Calculated properties

r²SCAN run on barium strontium oxide BaSr3O4 in Cmmm, at 300 K finished: third- to second-order force ratio F_3/F_2 in percent at classical thermal displacements = 16, 100 × τ_4ph⁻¹/τ_total⁻¹ for heat-carrying modes = 12, coherence contribution to lattice thermal conductivity in percent = 7
r²SCAN run on platinum indium oxide PtIn8O8 in Fm-3m, at 600 K finished: median mean free path of heat carriers = 58 nm, thermal-conductivity-weighted median phonon group velocity = 2.8 km/s, median τ of heat-carrying phonons = 19 ps
HSE06 run on potassium holmium sulfide KHoS2 in R-3m, conduction electrons finished: Seebeck coefficient S at T = 600 K and doping concentration 1e+18 cm⁻³ = -622 μV K⁻¹, Seebeck coefficient S at T = 600 K and doping concentration 1e+19 cm⁻³ = -424 μV K⁻¹, Seebeck coefficient S at T = 600 K and doping concentration 1e+20 cm⁻³ = -232 μV K⁻¹, Seebeck coefficient S at T = 600 K and doping concentration 1e+21 cm⁻³ = -81 μV K⁻¹
r2SCAN+rVV10 run on cesium palladium telluride CsPdTe in C2/m finished: averaged Cs self-IFC = 24 N/m, averaged Pd self-IFC = 116 N/m, averaged Te self-IFC = 97 N/m